At the r²SCAN level, orthorhombic Sc3Zr4Ti (Pmm2) shows a resistivity × MFP, worst axis of 53.9 ×10⁻¹⁶ Ω m². According to r²SCAN, orthorhombic HfFeIr (Imma) has an absorption cross section per unit volume of a small sphere in water from 400 to 700 nm of 11 μm²/μm³ and an absorption cross section per unit volume of a small sphere in water from 700 to 1350 nm of 3.7 μm²/μm³. According to r²SCAN+rVV10, tetragonal Tl3Re2OBr10 (I4/mmm) has an electron band mass of 4.70 m_0. According to r²SCAN+U shifted to the HSE06 gap, tetragonal RbSr2Cr2F11 (I4/mmm) has a zero-frequency electronic refractive index of 1.48, a clamped-ion dielectric permittivity ε(∞) of 2.18, a 589 nm refractive index of 1.48, an optical birefringence (λ → ∞) of 0.002, an optical birefringence at 589 nm of 0.001 and an Abbe's number of 80. According to r²SCAN+U, monoclinic CuMgP2O7 (C2) has an avg. Bader vol. (Cu) of 10.1 Å³, an avg. Bader vol. (Mg) of 4.7 Å³, an avg. Bader vol. (P) of 2.7 Å³ and an avg. Bader vol. (O) of 13.9 Å³. At the r²SCAN level, ScRhPtGa (I-4m2) shows an electric field gradient Vzz at Sc of -0.98 ×10²¹ V/m², an asymmetry parameter of the electric field gradient at Sc of 0.00, a Sc quadrupolar coupling magnitude of 5.19 MHz, a highest ν_NQR(Sc) of 1.11 MHz, an electric field gradient Vzz at Rh of 3.57 ×10²¹ V/m² and an asymmetry parameter of the electric field gradient at Rh of 0.00. According to r²SCAN+U+rVV10, monoclinic CsCuVCl6 (C2) has a me* (DOS) of 7.0 m_0, an effective density of states in the conduction band at room temperature of 4.6e+20 per cm³, a splitting between the lowest CB and the next like-spin CB of 0.51 eV, an exchange splitting between the conduction band minima of the two spin channels of 1.81 eV, an effective mass of a hole (m*h) of 24 m_0 and a hole DOS effective mass of 10 m_0. At the r²SCAN level, monoclinic K2TiSi6O15 (Cc) shows an E_above_hull of 0.0 meV atom⁻¹, a cohesive energy (E_coh) of 6.20 eV per atom and a crystallographic density Dx of 2.68 g/cc. In experiments on K2TiSi6O15 (davanite, P-1), the density is 2.76 g/cm³ (measured specific gravity). At the r²SCAN+rVV10 shifted to the HSE06 gap level, monoclinic C7H12N4O5 (P2_1) shows a zero-frequency electronic refractive index of 1.66, a clamped-ion dielectric permittivity ε(∞) of 2.76, a 589 nm refractive index of 1.68, an optical birefringence (λ → ∞) of 0.216, an optical birefringence at 589 nm of 0.235 and an Abbe's number of 44. According to HSE, Zn2MnO4 (P4322) has a highest Mn on-site moment magnitude within atom-centered spheres of 2.65 μB. According to r²SCAN+rVV10, triclinic (C6H18N2)Cl2 (P-1) has a me* (DOS) of 1.3 m_0, an effective density of states in the conduction band at room temperature of 3.9e+19 per cm³, an energy separation to the next conduction band of 0.89 eV, an effective mass of a hole (m*h) of 9.1 m_0, a hole DOS effective mass of 18 m_0 and a VB effective density of states at room temperature of 1.9e+21 per cm³. According to r²SCAN+rVV10, CdIn2I2Cl2 (C2/m) has an average Cd Bader charge of 1.01 e, an average In Bader charge of 0.74 e, an average I Bader charge of -0.54 e and an average Cl Bader charge of -0.70 e. According to r²SCAN, tetragonal BaAu6Si2 (P4/mmm) has an avg. Bader vol. (Ba) of 27.6 Å³, an avg. Bader vol. (Au) of 26.4 Å³ and an avg. Bader vol. (Si) of 11.5 Å³. At the r²SCAN+SOC level, rhombohedral Ca3Hf3WN8 (R-3m) shows a VB spin splitting of 0.00 meV, a valence-band spin-splitting coefficient α of 0.00 eV Å, a SOC-induced conduction-band spin splitting of 0.00 meV and a CB spin-splitting coefficient α of 0.00 eV Å. At the r²SCAN+U level, triclinic V6O7F5 (P1) shows an avg. Bader vol. (V) of 7.8 Å³, an avg. Bader vol. (O) of 12.6 Å³ and an avg. Bader vol. (F) of 11.5 Å³. According to r²SCAN, tetragonal Ni2MoGa (P4/mmm) has a stiffness coefficient c11 of 336 GPa, a stiffness coefficient c12 of 143 GPa, a stiffness coefficient c13 of 182 GPa, a stiffness coefficient c33 of 265 GPa, a stiffness coefficient c44 of 138 GPa and a stiffness coefficient c66 of 71.2 GPa. According to r²SCAN, Ga6Al7 (C2/m) has an intraband plasma frequency of 8.82 eV, an rms band velocity at the Fermi level of 11.7 ×10⁵ m/s, a resistivity–mean free path product (ρλ) of 7.71 ×10⁻¹⁶ Ω m², a ħω_p,min of 8.16 eV, a maximum plasma frequency of 9.28 eV and a product of bulk resistivity and mean free path (ρ0λ) along the optimal axis of 7.16 ×10⁻¹⁶ Ω m². According to r²SCAN, tetragonal NaLiThF6 (P4_2nm) has a Li–F nearest-neighbor distance of 2.03 Å, a Na–F nearest-neighbor distance of 2.23 Å and a Th–F nearest-neighbor distance of 2.24 Å. At the r²SCAN level, hexagonal LaTiSi3 (P6_3/mmc) shows an electronic DOS at the Fermi energy of 0.28 per eV per atom. According to r²SCAN, hexagonal Y6Ni20P13 (P-6) has a cell volume per atom of 13.2 Å3/atom. According to r²SCAN+rVV10, orthorhombic Sc2BiTe (Pbcm) has a cell volume per atom of 26.4 Å3/atom. At the r²SCAN level, orthorhombic W5Cr (Cmmm) shows a cell volume per atom of 15.2 Å3/atom. According to r²SCAN, tetragonal MnAu2Zn (P4/mmm) has a theoretical SOC-corrected band gap of 0.00 eV. At the r²SCAN level, CaYSc2S4 (P2/m) shows an absorptive part of the interband relative permittivity at 0.5 eV of 43, an absorptive part of the interband relative permittivity at 0.75 eV of 16, an absorptive part of the interband relative permittivity at 1 eV of 5.6, an absorptive part of the interband relative permittivity at 1.25 eV of 3.1, an absorptive part of the interband relative permittivity at 1.5 eV of 2.3 and an absorptive part of the interband relative permittivity at 2 eV of 1.6. According to r²SCAN+rVV10, La6As2PTe3 (C2/m) has a theoretical SOC-corrected band gap of 0.00 eV. At the r²SCAN level, monoclinic Ti4Zn5Ga2 (P2/m) shows a μ0M of 0.069 T and a spin polarization P at the Fermi energy of -8 %. At the r²SCAN+rVV10 level, LiSc3I8 (R-3m) shows a density of states at the Fermi level with spin-orbit coupling of 0.26 per eV per atom. At the r²SCAN+rVV10 shifted to the HSE06 gap level, Na2EuMgSb2 (Pmc21) shows a theoretical onset–gap separation (E_onset − E_gap) of 0.03 eV, a direct absorption edge (α = 10 μm⁻¹) of 1.81 eV, an absorption coefficient at 589 nm from direct transitions of 8.0 per μm and an ideal solar cell efficiency for a 0.5 μm thick absorber with direct absorption only of 30.3 %. According to r²SCAN, tetragonal TaCoAl2 (P4/mmm) has an absorptive part of the interband relative permittivity at 0.5 eV of 45, an absorptive part of the interband relative permittivity at 0.75 eV of 49, an absorptive part of the interband relative permittivity at 1 eV of 43, an absorptive part of the interband relative permittivity at 1.25 eV of 29, an absorptive part of the interband relative permittivity at 1.5 eV of 23 and an absorptive part of the interband relative permittivity at 2 eV of 19. At the r²SCAN level, monoclinic NaSbO2 (C2/c) shows an E_above_hull of 13 meV atom⁻¹, a cohesive energy (E_coh) of 3.94 eV per atom, a crystallographic density Dx of 4.75 g/cc and an E_form (SOC) of -1.608 eV per atom. At the r²SCAN level, orthorhombic CaAuGa3 (Cmcm) shows a reflectivity at 450 nm of 53 %, a reflectivity at 550 nm of 56 %, a reflectivity at 633 nm of 56 % and a reflectivity at 650 nm of 57 %. According to r²SCAN+U, Ba2CeNpO6 (Fm-3m) has a Np–O nearest-neighbor distance of 2.22 Å, a Ce–O nearest-neighbor distance of 2.23 Å and a Ba–O nearest-neighbor distance of 3.14 Å.